Simulation summary

Within PET-OMAD-S (machine-learned potential), NbGeW2Si2 in Amm2 is found to have a volume of 14.9 Å³ per atom. C4H10F4GeS2 in #14 (pressurized to 6 GPa) was studied in HSE06+D3(BJ), where its theoretical smallest direct gap equals 6.075 eV. Within DFT-LDA, Ag1 C2 Rb1 in #131 (keeping the CsAgC2 lattice) (remark: doubtful: it relaxed to a cell whose proportions differ from the given one's by over 8%) is found to have a hole mass (harmonic mean over directions) of 1.076 m_e. Rn in #194 was studied in r2SCAN+D3(BJ), where its volume equals 66.2 Å³ per atom. Co2 La2 Sn1 in #166 was studied in r²SCAN, where its density of states within about 0.2 eV of the Fermi level equals 0.966 states/eV per atom. Within PET-OMat-S (machine-learned potential), Cu2 S3 Si1 Te1 Zn1 in #38 (Cm ordering, 42% unlike pairs) is found to have a bulk modulus of 68 GPa. Within r²SCAN, Al5 Fe1 Hf1 in #123 (pressurized to 5 GPa) is found to have a lattice constant a of 4.028 Å, a lattice constant c of 6.576 Å, a density of 5.747 g/cm³, a mean distance to the nearest neighbour of 2.514 Å, a shortest distance from Fe to its first shell of neighbours of 2.380 Å and a longest distance from Fe to its first shell of neighbours of 2.380 Å. V3Mo2 in R-3m was studied in r²SCAN, where its volume equals 14.2 Å³ per atom. Al5 Cu1 Ti4 in #123 was studied in MS1 (remark: doubtful: it includes the strain energy of another functional's geometry), where its energy of formation equals -0.41 eV per atom. Within PET-MAD-S 1.6 (machine-learned potential), C1 Ge1 Sn6 in #38 is found to have a shear modulus (Hill average) of 19.00 GPa, a Young's modulus (Hill average) of 50.62 GPa, a Poisson's ratio (Hill average) of 0.332, a Vickers hardness (empirical estimate) of 2.869 GPa, a longitudinal speed of sound in a polycrystal of 3.584 km/s and a transverse speed of sound in a polycrystal of 1.797 km/s. Within GW (G0W0@PBEsol), Al3 As4 Ga2 P1 in #44 is found to have a theoretical band gap of 1.87 eV. Within rVV10, C2H7N3O2 in #2 is found to have a lowest optical phonon at the zone centre (negative if imaginary) of 68.56 cm⁻¹.